Calculated properties

OFR2 run on FePt4Pd (P4/mmm) finished: density of states within about 0.2 eV of the Fermi energy = 1.252 states/eV per atom, spin polarisation of the electronic states near the Fermi level = 3.24 %, largest on-site spin moment = 3.038 Bohr magnetons
optPBE-vdW run on Ge2SSe (P3m1), neutral antisite S on the Se sublattice (site 1 of 3), 48-atom cell, from the pure elements (remark: doubtful: it includes the strain energy of another functional's geometry) finished: formation enthalpy = -0.4 eV
PBEsol+DMFT run on calcite-type FeBO3, neutral O self-interstitial, 40-atom cell finished: largest local d moment surviving at long times in the paramagnet = 4.721 Bohr magnetons, maximum instantaneous local moment of a d shell = 4.747 Bohr magnetons
DFT (r2SCAN) run on Co7NiB8 (Pm), neutral B vacancy (site 3 of 8), 32-atom cell, from the pure elements finished: formation enthalpy = 1.2 eV